DFT results

* orthorhombic V₃Fe₅Zn₂ [Cmmm, orthorhombic]: r²SCAN mass density 7.39 g/cm^3, energy above the convex hull of competing phases 77 meV/atom, atomization energy per atom 4.07 eV per atom, density of states at the Fermi energy 0.63 per eV per atom
* monoclinic ordered Hg₀.₅Zn₀.₅Se [C2/c, monoclinic]: r²SCAN computed Eg 1.31 eV
* orthorhombic Zn₃InAlN₄ [Pnma, orthorhombic]: r²SCAN E_f -0.34 eV per atom
* tetragonal HgMn₂Te₂ [I4/mmm, tetragonal]: r2SCAN+rVV10 E_f -0.40 eV per atom
* orthorhombic VNi₃P₃ [Pbca, orthorhombic]: r2SCAN+rVV10 (remark: the magnetic order is undecided) maximum local magnetic moment 0.18 μB, Js 0.00 T, absolute DOS spin polarization at EF 0.00 %, FM stabilisation energy against the most favourable competing order 0.0 meV per magnetic atom
* RuWO6 [P21/c]: r2SCAN+rVV10 E_f -1.53 eV per atom
* MnAuF3 [I4/mmm]: r2SCAN+U (remark: the magnetic order is undecided) net magnetic moment μ 0.87 μB/atom
* orthorhombic Fe₂MoO₆ [Cmc2₁, orthorhombic]: r2SCAN+U B0 63 GPa